At the r2SCAN+rVV10 level, wurtzite AlN with 4.17% Be on the cation sublattice and 4.17% O on the anion sublattice (no applied stress, one SQS realization with cell contents Al₄₆Be₂N₄₆O₂) shows an average volume per cation of 20.56 Å3, a unit-cell c/a ratio of 1.598 and a mean u parameter of 0.3806.

At the rev-vdW-DF2 level, the band of the rock of CH3 bonded to Si (mixed with the antisymmetric Si-C stretch of CH3 bonded to Si; the 3rd highest in wavenumber of 3 such; 3 modes per cell) at the reacting site after the step Si-H* + SiMe3(NMe2) → Si-SiMe3* + HNMe2 on hydrogen-terminated silicon (100)-(2×1) with one hydrogen atom at each end of every dimer (simulation cell of 1.2 nm²) (remark: the product may have lower forms) shows an intensity-weighted mean harmonic frequency of 675 cm^-1.

At the HSE06 level, the point defect Os_{Ga} in indium gallium zinc oxide in P2/m (Ga and Zn ordered in rows, charge +2, spin 1/2, about Cs symmetry, nucleus: Zn with 4 O at 1.92 to 2.05 Å, 3.26 Å from the atom with the most spin, mean of 2 alike) shows a CQ(⁶⁷Zn) of 13.7 MHz, an asymmetry parameter η of 0.62, a spin-up minus spin-down electron count in the atom's Voronoi cell of 0.004 electrons, a site-projected net spin of s character (PAW sphere) of 0.002 electrons, a p-orbital spin population in the atom's PAW sphere of 0.002 electrons and a d-projected spin magnetization within the atom's PAW sphere of 0.001 electrons.

At the PBEsol level, interstitial Zr (Zrᵢ) diffusion in diamond-cubic germanium in Fd3̄m (path: the lowest for long-range travel, charge +2) (remark: the same calculation in r2SCAN missed its lab check) shows a migration volume (positive if pressure raises the barrier) of 12.3 Å3, a strain derivative of the migration barrier for biaxial strain in the (001) plane (tensile positive) of -61 meV/%, a smallest signed change in migration barrier per unit tensile strain over all orientations, uniaxial stress along [110] of -38 meV/% and a max. dE_m/dε over orientations (uniaxial stress ∥ [110], tensile ε > 0) of -21 meV/%.

According to r2SCAN, Cu substituting for Al at the Σ5 (310)[001] symmetric tilt grain boundary in CsCl-type RuAl (substituting for Al 3.2 Å from the boundary plane, one solute atom per 0.84 nm²) (remark: not checked against measurements) has an impurity segregation energy with respect to a substitutional lattice site in bulk RuAl (negative if bound) of -0.10 eV.

According to r2SCAN+rVV10, a C atom (in C2H6AlO3; bonded to 3 H and Al) of the adsorbed product of the step O-AlMe2* + O3 → O-AlMe(CH2-OOOH)* (earlier: AlMe3 monomer binds at O-H and loses Me as CH4) on (101) surface of α-cristobalite SiO₂ with a single-silanol density of 4.9 nm⁻² (θ = 0.61 nm⁻²) (remark: the product may have lower forms) has a C–H bond length of 1.10 angstrom, a C–Al bond length of 1.96 angstrom and a vertical distance above the highest heavy atom of the adsorbate-free surface of 1.6 angstrom.

According to harmonic transition-state theory on optB88-vdW//rev-vdW-DF2, dissociation of adsorbed AlCl₂F into adsorbed AlCl₂ and an adsorbed F atom on Al-terminated γ-TiAl(110) (remark: the same calculation in rev-vdW-DF2 missed its lab check on barriers) has a log10(k1/s⁻¹), forward step, T = 200 °C of 7.0, a log10(k1/s⁻¹), forward step, T = 300 °C of 8.1, a log10(k1/s⁻¹), forward step, T = 400 °C of 8.9, a 300 °C reverse rate constant per site at unit coverages, log10(k/s⁻¹) of 10.9 and a log10 of the reactive sticking probability at 300 °C of 0.0.

At the harmonic transition-state theory on rev-vdW-DF2 level, CH₃N* decomposition to CH₂N* + H* over Mo/N-terminated β-Mo₂N(001) (remark: this method missed its lab check on barriers) shows a log10(k1/s⁻¹), forward step, T = 200 °C of 8.2, a log10(k1/s⁻¹), forward step, T = 300 °C of 8.8, a log10(k1/s⁻¹), forward step, T = 400 °C of 9.3 and a 300 °C reverse rate constant per site at unit coverages, log10(k/s⁻¹) of 6.7.

According to RPBE//PBE0-D3(BJ), the gas-phase reaction AlH(CH3)F → Al(CH3) + HF (remark: not checked against measurements) has an enthalpy of reaction at 298 K of 274.4 kJ mol⁻¹.

At the r2SCAN on r2SCAN+rVV10 geometries level, intact adsorbed N2O on amorphous Al2O3 with 7.2 F per nm² (coverage 0.90 per nm²) (remark: one small patch, and a learned potential made the glass; the surface is metastable, as it has a lower form) shows an adsorption-induced vacuum level shift ΔE_vac (relative to the surface without adsorbate) of -0.59 eV.

At the PBEsol + non-self-consistent spin-orbit coupling on rescaled r2SCAN geometries level, an isolated [111] nanowire with a diameter of 0.94 nm, made of molybdenum in Im3̄m (12 atoms per unit cell, T = 300 K, transport along the wire axis) (remark: not checked against measurements; functionals differ widely on its moments; the k-mesh may miscount a channel) shows a ballistic conductance G with a rigid -0.2 eV shift of the Fermi level of 11.7 G₀, a ballistic conductance G with a rigid -0.1 eV shift of the Fermi level of 11.6 G₀, a ballistic conductance G with a rigid +0.1 eV shift of the Fermi level of 11.9 G₀ and a ballistic conductance G with a rigid +0.2 eV shift of the Fermi level of 14.8 G₀.

At the LC-ωPBE-D3(BJ)/SMD//B3LYP-D4 level, the HF + Si(NH₂)(OSiH₃)₂(NHSiH₃) reaction yielding SiH₃(NH₂) + SiF(NH₂)(OSiH₃)₂ in water (undissociated species, c = 1 mol/L, pure H2O as implicit solvent only) (remark: checked against only a few measurements; the continuum hydrates HF too weakly) shows a ΔG at 25 °C of -64.8 kJ mol⁻¹.

According to G₀W₀@r2SCAN + r2SCAN relaxation energies, the point defect P_{Te} in alpha-tellurium(IV) oxide in P4₁2₁2 (remark: a charge may not be stable; the host's gap may be too narrow; the carriers probably lie mostly on the host's atoms; not converged with the cell's size; not checked against measurements) has a charge-state transition level (1+/0) referenced to the VBM of 2.54 eV and a charge-state transition level (0/1-) referenced to the VBM of 2.57 eV.

At the RPBE ΔSCF on r2SCAN+rVV10 geometries level, a C atom (bonded to 2 O and C, and to Rh of the surface) of intact adsorbed CF3COOH on bare Rh(111) (coverage 1.01 per nm²) (remark: its lab check passed, but had no case like this) shows a BE(C 1s) relative to the Fermi edge with single-line experimental calibration of 286.32 eV.

According to PBE0-D3(BJ)//ωB97X-D3(BJ), gaseous MoCpBr2⁺ (triplet, cation of: dibromo(cyclopentadienyl)molybdenum) (remark: the singlet is spin-contaminated, so the true gap is probably about twice this) has a singlet–triplet electronic energy gap (ES − ET) of 0.29 eV.

According to dielectric-dependent r2SCAN hybrid on r2SCAN geometries, the pure-edge Lomer dislocation with b = a/2⟨110⟩ in aluminium antimonide in F4̄3m (Burgers vector 1/2⟨110⟩, line along ⟨110⟩, glide plane (001), core structure: 5/7 ring, dipole array with cores 22 Å apart) (remark: not checked against measurements; the crystal between the cell's cores is strongly sheared) has a mean line energy of the Al and Sb cores, including core and elastic contributions of 0.921 eV/Å.